Computed values

When solid C12H28GeN2S2Se (SMILES CN(C)CC(C)(C)[S][Ge]1([Se-])[S]C(C)(C)C[N+]1(C)C) (molecular crystal, space group P21/c, Z = 4 in the primitive cell) is calculated with rev-vdW-DF2, the average germanium–selenium bond length is 2.287 Å, the average germanium–sulfur bond length is 2.277 Å, the average germanium–nitrogen bond length is 2.231 Å, the shortest intermolecular Se···H distance is 2.76 Å, the closest intermolecular H···H contact is 2.21 Å and the shortest intermolecular C···H distance is 2.82 Å.